Calculated properties

crystal, method, remark, 0 K thermochemical threshold energy [eV]
"dissociative electron ionisation of an isolated VOCl molecule giving neutral VCl, O⁺ and 2 outgoing electrons", CCSD(T)//ωB97X-D3(BJ), not checked against measurements; a large triples correction, 20.31